Ta9VMo6 (No. 99) (middle pair) was studied in DFT-LDA (remark: doubtful: it includes the strain energy of another functional's geometry), where its pair binding energy (negative = bound) equals -0.032 eV.

LuSc5Se4S4 (No. 2) was studied in DFT (PBEsol), where its volume equals 20.8 A^3/atom.